First-principles data

La3Cu8Zn (P3m1), neutral zinc antisite on the copper site (next to 6 Cu, 5 La and 1 Zn), 36-atom supercell, elemental reference states / HSE06 (remark: doubtful: it includes the strain energy of another functional's geometry) / defect formation energy: -0.39 eV
InGaAlP3 (Cc), (010) surface, 11.9 Å film / HISS / theoretical direct band gap: 2.689 eV
Ba4PtP, thin (001)-oriented layer, thickness: approx. 10 Å, indexing: ordered cell / HSEsol / theoretical Eg: 0.00 eV
Ga4Te2SeS, neutral Ga vacancy (site 7 of 8) in a sheet, 32-atom cell / TM (remark: doubtful) / E_vac − EF: 5.51 eV
TiSe (P-6m2), (11-20) surface, 8.4-Å-thick slab / r2SCAN-L (remark: doubtful: it includes the strain energy of another functional's geometry) / surface energy per unit area: 1.17 J m⁻²
ZnTiF6 (P-31c), neutral vacancy on the zinc sublattice, 48-atom supercell, elemental reference states / PET-OMat-S (machine-learned potential) / defect formation energy: 8.81 eV
anti-bixbyite Mg3N2, bromine-for-nitrogen substitution (site 2 of 2), substitution level 1/16 / PBEsol / substitution energy: 3.57 eV
Pd5AgSi (P4/mmm) / r2SCAN+SOC / density of states within about 0.4 eV of the Fermi energy: 0.469 states/eV per atom
Mg2PtAg3O6 (C2/m), (100) surface, 7.6-Å-thick slab / LDA (remark: doubtful: it includes the strain energy of another functional's geometry) / surface energy per unit area: 1.15 J m⁻²
AgAsO3 (C2/m), (110) surface, 4.1-Å-thick slab / PBEsol / theoretical direct band gap: 1.611 eV
Hf2S (P63/mmc), (11-20) surface, 10.0-Å-thick slab / PBEsol / density of states within about 0.2 eV of the Fermi energy: 0.599 states/eV per atom
CaNb2IrPt (Fmm2) / rev-vdW-DF2 / density of states within about 0.4 eV of the Fermi energy: 0.709 states/eV per atom
FeBiO4 (Cmmm), neutral oxygen self-interstitial, simulation box of 24 atoms / PBEsol / density of states within about 0.4 eV of the Fermi energy: 0.422 states/eV per atom / spin polarisation of the electronic states near the Fermi level: -31.81 % / total spin magnetic moment of the cell: 8.807 μ_B / maximum spin magnetic moment on a single atom: 1.830 μ_B
Mg3NbCo8 (P3m1), neutral niobium antisite on the cobalt site (site 4 of 4), 36-atom supercell, elemental reference states / r2SCAN / defect formation energy: 0.82 eV
Cu7P (Fm-3m), neutral vacancy on the phosphorus sublattice, 32-atom supercell, Cu-rich conditions / PET-MAD-S 1.6 (machine-learned potential) / defect formation energy: 1.15 eV
Rb3KAg2P2 (Pm), neutral potassium antisite on the rubidium site (site 1 of 3), simulation box of 32 atoms / r2SCAN / average outward relaxation of the first-neighbor shell around the defect: -0.017 angstrom / maximum host-atom displacement: 0.096 angstrom
Sc2SbBi (P63/mmc), phosphorus-for-antimony substitution, 25% P-doped / SG4 / density of states within about 0.4 eV of the Fermi energy: 0.350 states/eV per atom
KAuCdSe2 (P-1), calcium-for-potassium substitution, substitution level 1/6 / PBEsol / a-axis length: 5.230 angstrom / unit-cell parameter b: 7.131 angstrom / length of lattice vector c: 7.520 angstrom / mean dopant-site bond length (CN = 6): 3.083 angstrom / change in cell volume per atom: -3.494 %
LaAuGa5 (P4/mmm) / PBEsol / density of states within about 0.4 eV of the Fermi energy: 0.398 states/eV per atom
LaRu2Sb2 (P4/nmm), neutral Ru vacancy (5-fold site), 30-atom cell, from the pure elements / HSE06 (remark: doubtful: it includes the strain energy of another functional's geometry) / defect formation energy: 0.41 eV
KP (P212121), (100) surface, 12.0-Å-thick slab / r2SCAN / mean NN distance: 2.707 angstrom / separation of the film's two opposite outermost atomic planes: 11.28 angstrom / minimum distance between any two atoms: 2.115 angstrom
Zr3IrNi2Zn3 (P-62m) / vdW-DF2 (remark: doubtful: it includes the strain energy of another functional's geometry) / formation enthalpy: -0.41 eV atom⁻¹
Zr3TaSe8, phosphorus-for-selenium substitution (site 4 of 4) in a sheet, 6.25% P-doped / HSE03 / density of states within about 0.4 eV of the Fermi energy: 0.222 states/eV per atom
Si2C (I-4m2), (100) surface, 4.9-Å-thick slab / MS0 / density of states within about 0.2 eV of the Fermi energy: 0.292 states/eV per atom